Simulation summary

[r2SCAN molecular dynamics] monoclinic HfO2(-111), initially bare, with O replaced by 2 Br at 0.8 per nm², recoil ejection of HfBr2 from the surface, one trajectory at a recoil energy of 18.18 eV, collective outward-normal kick to HfBr2 including bridging ligands, 5 Hf-O and 3 Br-Hf surface bonds, Hf 1.98 Å below the highest atom, 1.31 nm² cell, 0 K, departing species defined as the kicked atoms and any ligands hanging on them, excluding any that split off: force pulling the departing fragment back (at 172.42 fs) = 1.47 eV/Å, force pulling the departing fragment back (at 220.42 fs) = 0.65 eV/Å, force pulling the departing fragment back (at 283.32 fs) = -0.38 eV/Å